| formula | system | functional | remark | result |
|---|---|---|---|---|
| slab model of the orthorhombic Pca21 Hf$_{0.5}$Zr$_{0.5}$O$_2$ (010) surface (free-standing, 2 cation layers) | polarization along the c axis, alternating Hf/Zr layers, bare surfaces | r2SCAN+rVV10 | not checked against measurements; the film left that phase as it relaxed, and what it became depends on the search | mean Bader charge of the cations in cation layer 1, counted inward from the surface and averaged over the two faces 2.56 e |
| m-ZrO$_2$ (011) slab in vacuum (P21/c, 8 cation layers) | 38 Å² surface cell, 3 NH$_3$ added to each of the top and bottom faces | r2SCAN+rVV10 | not checked against measurements | mean Bader charge of the cations in cation layer 1, counted inward from the surface and averaged over the two faces 2.65 e; mean Bader charge of the cations in cation layer 2, counted inward from the surface and averaged over the two faces 2.67 e; mean Bader charge of the cations in cation layer 3, counted inward from the surface and averaged over the two faces 2.67 e; mean Bader charge of the cations in cation layer 4, counted inward from the surface and averaged over the two faces 2.67 e |
| a free-standing (-101) film of 7 cation layers cut from monoclinic (P21/c) HfO2 | bare | r2SCAN+rVV10 | not checked against measurements | mean Bader charge of the cations in cation layer 1, counted inward from the surface and averaged over the two faces 2.58 e; mean Bader charge of the cations in cation layer 2, counted inward from the surface and averaged over the two faces 2.65 e; mean Bader charge of the cations in cation layer 3, counted inward from the surface and averaged over the two faces 2.65 e; mean Bader charge of the cations in cation layer 4, counted inward from the surface and averaged over the two faces 2.66 e |